Calculated properties

Q: What does r²SCAN give for a single technetium impurity atom in Sc3Hf5N8 (R-3m)?
A: The technetium heat of solution is 1.33 eV, the enthalpy of solution of Tc at saturation is 1.46 eV and the volume change per Tc solute atom is -3.8 Å³.